Simulation summary

crystal & symmetry & method & remark & result \\
\hline
CaMg$_2$AgAu$_4$ & #166 & r2SCAN & - & nearest neighbours (Ag–Au) 2.76 Å; nearest neighbours (Mg–Au) 2.76 Å; nearest neighbours (Ca–Au) 3.06 Å \\
Ir2InB2 & I4/mmm & r2SCAN & metallic, and in good metals electrons carry most of the heat & bulk over shear modulus 2.76; longitudinal sound speed 4.63 km/s; transverse sound speed 2.29 km/s; mean sound speed 2.57 km/s; Debye temperature 329 K; minimum lattice thermal conductivity 0.95 W/(m K) \\
C$_{14}$H$_{12}$O$_2$Se & #15 & r²SCAN+rVV10 & - & electron mass (at 9° from a) 2.7 m_e; electron mass (along b) 3.6 m_e; electron mass (at 9° from the normal to the ab plane) 12 m_e \\
Ac$_2$Au$_3$Al$_4$Sn & #115 & r2SCAN & - & plasma frequency 4.33 eV; rms Fermi velocity 6.85 ×10⁵ m/s; resistivity times mean free path 18.7 ×10⁻¹⁶ Ω m²; lowest plasma frequency 2.80 eV; highest plasma frequency 4.91 eV; resistivity times mean free path along best axis 14.7 ×10⁻¹⁶ Ω m² \\
Cu$_6$InSn & #187 & r2SCAN & - & shear modulus 43.9 GPa; Young's modulus 118 GPa; Poisson ratio 0.34; density 9.16 g/cm³; hydrostatic bulk modulus 123 GPa; universal anisotropy index 0.33 \\
Rb2Mn(SeO4)2·6H2O & P21/c & r²SCAN+U & - & mean spins with what they induce (Mn) 5 μB \\
Ni$_8$RhTe$_8$ & #225 & r2SCAN & - & states at the Fermi level per eV per atom of its element (Ni 3d) 0.95; states at the Fermi level per eV per atom of its element (Rh 4d) 1.08; states at the Fermi level per eV per atom of its element (Te 5s) 0.051; states at the Fermi level per eV per atom of its element (Te 5p) 0.63 \\
Cs$_2$KPuO$_5$ & #71 & r²SCAN+U & - & mean Bader charge (Cs) 0.85 e; mean Bader charge (K) 0.89 e; mean Bader charge (Pu) 2.72 e; mean Bader charge (O) -1.06 e \\
TlMnGe2Br8 & P-1 & r²SCAN+U+rVV10 & - & mean Bader charge (Tl) 0.75 e; mean Bader charge (Mn) 1.41 e; mean Bader charge (Ge) 1.00 e; mean Bader charge (Br) -0.52 e \\
Ra$_2$YPuO$_6$ & #225 & HSE06 & - & computed least direct gap 3.09 eV \\
Y4AuTeSe2 & P2/m & r²SCAN+rVV10 & - & electrons per atom (filled shells, Y 4d) 2.2; band centre from the Fermi level (filled shells, Y 4d) -2.98 eV; electrons per atom (filled shells, Au 5d) 9.5; band centre from the Fermi level (filled shells, Au 5d) -5.18 eV; electrons per atom (filled shells, Te 5s) 1.6; band centre from the Fermi level (filled shells, Te 5s) -12.67 eV \\
Ca4Ag2Ga & R-3m & r2SCAN & - & electrons per atom (filled shells, Ag 4d) 9.9; band centre from the Fermi level (filled shells, Ag 4d) -4.99 eV; electrons per atom (filled shells, Ga 4s) 1.7; band centre from the Fermi level (filled shells, Ga 4s) -5.66 eV; electrons per atom (filled shells, Ga 4p) 3.5; band centre from the Fermi level (filled shells, Ga 4p) -1.16 eV \\